Calculated properties

Q: What does SevenNet-l3i5 (machine-learned potential) give for platinum substituting for rhodium (next to 3 Ge and 8 Zn) in GeRh2SiZn4 [P-6m2, No. 187] (1-in-8 replacement)?
A: The substitution energy is 0.0 eV.

Task: estimate the PET-MAD-S 1.6 (machine-learned potential) result for As7Cu4NP4 [P1, No. 1].
Answer: volume 18 Å³ per atom

Task: estimate the r2SCAN+rVV10 result for GeO2Sn [Pc, No. 7].
Answer: volume 17 Å³ per atom

Q: What does HISS give for the (001) surface of Ti4Mo [P21/m] (8.0 Å film)?
A: The calculated band gap is 0.0 eV.

Task: estimate the PBEsol result for the (001) facet of FePt2V [Pmmn, No. 59] (film 9.4 angstroms in thickness) (remark: doubtful).
Answer: density of states within about 0.2 eV of the Fermi level 0.878 states/eV per atom, spin polarisation near the Fermi level -39.51 % and largest spin moment on one atom 2.671 μB

Q: What does MACE-MPA-0 (machine-learned potential) give for a neutral phosphorus monovacancy in glaserite-type LuO8P2Rb3 (42-atom supercell, referenced to the pure elements)?
A: The defect formation energy is 11.5 eV.

Q: What does HSE12s give for neutral interstitial hydrogen in Al12Nb2TiW [Cmm2, No. 35] (48 atoms/cell)?
A: The density of states within about 0.4 eV of the Fermi level is 0.136 states/eV per atom.

Task: estimate the HSE06 result for the (001) facet of GeNiTa2 [P2_1/m, No. 11] (film 13.1 angstroms in thickness).
Answer: density of states within about 0.2 eV of the Fermi level 0.479 states/eV per atom

Task: estimate the r2SCAN result for HgS3SeZn3 [R3m, No. 160].
Answer: volume 22 Å³ per atom

Q: What does PBEsol give for neutral zirconium on the titanium site in PtSi4TiZr2 [Pm, No. 6] (32 atoms/cell)?
A: The density of states within about 0.4 eV of the Fermi level is 0.502 states/eV per atom.

Task: estimate the MACE-MPA-0 (machine-learned potential) result for CrMo3Nb4 [P4/mmm, No. 123] (remark: without LO-TO splitting).
Answer: top optical phonon 253 cm⁻¹

Q: What does HSE06 give for the (11-20) facet of Pd3Sc2Sn2 [R3m, No. 160] (film 9.1 angstroms in thickness)?
A: The calculated band gap is 0.0 eV.

Task: estimate the EAM (force field) result for NiCu3Al [R3m].
Answer: elastic constant C44 21.38 GPa, Poisson's ratio (Hill average) 0.347, longitudinal speed of sound in a polycrystal 4.124 km/s, transverse speed of sound in a polycrystal 1.996 km/s and elastic Debye temperature 287.2 K

Q: What does PET-MAD-S 1.6 (machine-learned potential) give for a neutral antimony monovacancy in Ir2La5Sb [Fmmm, No. 69] (32-atom supercell, referenced to the pure elements)?
A: The defect formation energy is 3.4 eV.

Q: What does SCAN+rVV10 give for the (11-20) facet of AlS2Sn [R-3m, No. 166] (film 3.5 angstroms in thickness)?
A: The density of states within about 0.2 eV of the Fermi level is 0.188 states/eV per atom.

Task: estimate the HSE06 result for the (110) facet of GaInLaY [F-43m, No. 216] (film 10.5 angstroms in thickness).
Answer: calculated band gap 0.0 eV

Q: What does MACE-MPA-0 (machine-learned potential) give for CoV8 [I4/mmm, No. 139]?
A: The shear modulus (Hill average) is 53.44 GPa, the Young's modulus (Hill average) is 147.1 GPa, the elastic constant C11 is 287.8 GPa, the elastic constant C12 is 150.7 GPa, the elastic constant C13 is 154.7 GPa and the elastic constant C33 is 285.7 GPa.

Task: estimate the r2SCAN result for In2Mg [P-62m, No. 189].
Answer: volume 24 Å³ per atom

Task: estimate the r2SCAN result for the (010) facet of ScZn2Zr [Cmcm, No. 63] (film 14.0 angstroms in thickness).
Answer: surface energy 1.6 J/m²

Q: What does PBEsol give for Be substituting for Ni in L12 MnNi3 [Pm-3m] (1 in 24)?
A: The lattice constant a is 3.497 Å, the mean distance from the doped site to its 12 nearest neighbours is 2.451 Å and the change in volume per atom is -0.649 %.

Task: estimate the PBEsol+SOC result for platinum substituting for tungsten in ReO3-type tungstic oxide (doped with 25% platinum) (remark: doubtful: the moment doesn't fit the electron count, so bands are partly filled on this k-mesh).
Answer: calculated widest gap near the Fermi level 1.464 eV and calculated gap between filled and empty levels 0.000 eV
In the lab, WO3 (P21/c) shows a band gap of 2.8 eV (n-type).

Task: estimate the r2SCAN result for the (110) facet of Co4CuPt5 [P4/mmm, No. 123] (film 7.6 angstroms in thickness).
Answer: work function 5.1 eV

Task: estimate the r2SCAN+rVV10 result for O3VZn [Cmcm, No. 63].
Answer: calculated band gap 1.7 eV

Q: What does LDA give for tin substituting for arsenic (site 1 of 5) in Al3As5In4P2 [Cm, No. 8] (1-in-15 replacement)?
A: The calculated gap between filled and empty levels is 0.000 eV.

Q: What does rev-vdW-DF2 give for H4MnSOCl2 [C2]?
A: The net moment is 0.6 μB per atom.

Task: estimate the PET-OMat-S (machine-learned potential) result for GeMg8Si3 [Pm-3m, No. 221].
Answer: transverse speed of sound in a polycrystal 4.462 km/s and elastic Debye temperature 527.1 K

Q: What does HSE06 give for neutral interstitial boron in LaPd3S4 [Pm-3n, No. 223] (32 atoms/cell)?
A: The calculated gap between filled and empty levels is 0.000 eV.

Task: estimate the PBEsol result for Mg5RhCu [C2/m].
Answer: density of states within about 0.4 eV of the Fermi level 0.408 states/eV per atom

Q: What does r2SCAN+D3(BJ) give for a 2D form of Bi2PoSe2 [R3m, No. 160] (1 monolayer)?
A: The cleavage energy is 0.4 J/m².

Task: estimate the r2SCAN result for the (010) facet of AlAsCa2Ge [P2_1/m, No. 11] (film 16.9 angstroms in thickness).
Answer: surface energy 0.9 J/m²

Q: What does MEAM (force field) give for Co2CrFe [I-4m2, No. 119]?
A: The shear modulus (Hill average) is 58.91 GPa, the Young's modulus (Hill average) is 160.9 GPa, the elastic constant C11 is 249.8 GPa, the elastic constant C12 is 190.5 GPa, the elastic constant C13 is 165.7 GPa and the elastic constant C33 is 254.3 GPa.

Q: What does r2SCAN+rVV10 give for a neutral O interstitial in LaFe3Ge2 [P63/mmc] (36-atom cell) (remark: doubtful)?
A: The net spin moment of the cell is 42.44 μB.